{"compound": "BeZnSTe", "space_group": "R3m", "system": "+1.6% uniaxial strain along [0001], other dimensions held", "method": "r²SCAN", "mean nearest-neighbour (NN) spacing [Å]": 2.363, "shortest Te–neighbor distance in the first coordination shell [Å]": 2.460, "maximum distance from Te to its first-shell neighbors [Å]": 2.548}
{"compound": "Cu3Zn2Al", "space_group": "Cmmm", "system": "fixed Au3Zn2Al cell", "method": "r²SCAN", "mean nearest-neighbour (NN) spacing [Å]": 2.716, "mean radius of the first coordination shell around the copper site [Å]": 2.815}
{"compound": "gamma-TiCu", "system": "(100) biaxial strain, ε_∥ = +2.4%, ε_⊥ = 0", "method": "r²SCAN", "mean nearest-neighbour (NN) spacing [Å]": 2.619, "shortest Cu–neighbor distance in the first coordination shell [Å]": 2.574, "maximum distance from Cu to its first-shell neighbors [Å]": 2.777}
{"compound": "NaBe4P3", "space_group": "R-3m", "system": "fixed NaBe4As3 cell", "method": "r²SCAN", "mean nearest-neighbour (NN) spacing [Å]": 2.287, "mean radius of the first coordination shell around the phosphorus site [Å]": 2.309}
{"compound": "RbBrF2", "space_group": "P63/mmc", "system": "+2% biaxial strain in the (0001) plane, other dimensions held", "method": "HSE06", "mean nearest-neighbour (NN) spacing [Å]": 2.201, "shortest Br–neighbor distance in the first coordination shell [Å]": 1.962, "maximum distance from Br to its first-shell neighbors [Å]": 1.962}
{"compound": "NiZrF6", "space_group": "Fm-3m", "system": "+1.5% biaxial strain in the (001) plane, other dimensions held", "method": "HSE06", "mean nearest-neighbour (NN) spacing [Å]": 2.012, "shortest Zr–neighbor distance in the first coordination shell [Å]": 2.010, "maximum distance from Zr to its first-shell neighbors [Å]": 2.020}
{"compound": "InSbV2O8", "space_group": "P2", "system": "fixed BiSbV2O8 cell", "method": "HSE06", "mean nearest-neighbour (NN) spacing [Å]": 1.743, "avg. NN distance at the In site (4 neighbors) [Å]": 2.051}
{"compound": "ScCuSi", "space_group": "P63/mmc", "system": "(0001) biaxial strain, ε_∥ = +1.6%, ε_⊥ = 0", "method": "r²SCAN", "mean nearest-neighbour (NN) spacing [Å]": 2.548, "shortest Sc–neighbor distance in the first coordination shell [Å]": 2.908, "maximum distance from Sc to its first-shell neighbors [Å]": 2.908}